Simulation summary

Ta3Nb4V (space group P4/mmm) by r²SCAN -> unscreened plasma frequency 5.79 eV, vF,rms 4.21 ×10⁵ m/s, ρ0λ product 6.61 ×10⁻¹⁶ Ω m², minimum unscreened plasma frequency 4.85 eV, Drude plasma energy (maximum over directions) 6.21 eV, ρλ along the most favorable axis 5.63 ×10⁻¹⁶ Ω m²
AuCo₂MnN (space group No. 123) by r²SCAN -> unscreened plasma frequency 3.79 eV, vF,rms 3.67 ×10⁵ m/s, ρ0λ product 14.4 ×10⁻¹⁶ Ω m², minimum unscreened plasma frequency 3.12 eV, Drude plasma energy (maximum over directions) 4.86 eV, ρλ along the most favorable axis 8.12 ×10⁻¹⁶ Ω m²